At the DFT-r2SCAN level, orthorhombic TaTi (Pmmn) (lattice parameters set to TiMo values) shows a ΘD (elastic) of 254.5 K.
At the optB88-vdW level, rhombohedral In₂CdSiO₆ (R3) (uniaxially strained by +4.5% along [0001], zero transverse strain) shows a computed direct band gap of 1.091 eV.
According to rVV10, Ta3PdIr2 (P4/mmm) has a computed energy band gap of 0.00 eV.
According to r2SCAN+SOC, tetragonal Pd₃RuGe₂Si₂ (P4mm) has a net magnetization of 0.07 μB/atom.
At the vdW-DF2 level, BaLaFeTaO6 (I-4) shows a DOS near EF (about ±0.2 eV) of 0.444 states/eV per atom, a degree of spin polarisation around EF of -100 % and a largest on-site spin moment of 3.537 Bohr magnetons.
At the DFT-PBEsol level, tetragonal Al₅Cu₃Pt₂ (P4/mmm) shows a DOS near EF (about ±0.2 eV) of 0.277 states/eV per atom.
According to SCAN, monoclinic Sb₂Ga₂S₅Se (C2) has a computed energy band gap of 1.27 eV.
At the revTPSS level, cubic TiCaO₃ (remark: doubtful: it includes the strain energy of another functional's geometry) shows a formation energy from the elements of -3.13 eV per atom. Measurements on TiCaO3 (Pnma) find a formation enthalpy of -1660.6 kJ/mol (298 K).